Calculated properties

r2SCAN predicts that orthorhombic cesium metaniobate in Pbcm, #57 has a bulk modulus of 22 GPa.

r2SCAN gives orthorhombic O$_4$PtTi in Cmmm, #65 a bulk modulus of 255 GPa.

r²SCAN+U predicts that AlMoO3 in R-3 has a density of 5.59 g/cm³ and an energy above competing phases of 20 meV/atom.

r²SCAN+U predicts that monoclinic O$_{48}$Ti$_{19}$V$_4$ in Cm, #8 has a volume of 11 Å³ per atom.

RPBE gives the (001) surface of LaRu2Si in I41/amd (remark: on the La side of (001), next to La) a barrier to splitting gaseous N2 in RPBE of 0.14 eV.

r2SCAN predicts that ZrCo3 in Cmcm has a volume of 14 Å³ per atom.

r2SCAN predicts that Dy7As3Se6 in P-31m has a formation energy of -2.0 eV per atom.

HSE06 predicts that monoclinic HfO$_5$SiSr in C2/c, #15 has a formation energy of -3.3 eV per atom.

r²SCAN+rVV10 predicts that monoclinic Al$_8$Cl$_8$O$_7$ in P2$_1$/m, #11 has a magnetic moment of 0.0 μB per atom.

r2SCAN predicts that the (1 1 0) surface plane of cubic Cu$_3$La$_3$Sb$_4$ in I$\bar{4}$3d, #220 has an adsorption energy of whole NH3 in r2SCAN of -1.02 eV.

r2SCAN predicts that the (1 0 0) surface plane of monoclinic Ni$_6$RhZr$_2$ in C2/m, #12 has a surface energy of 2.2 J/m².

r2SCAN predicts that the (21-31) surface of Ti3N in P6322 has a surface energy of 2.5 J/m².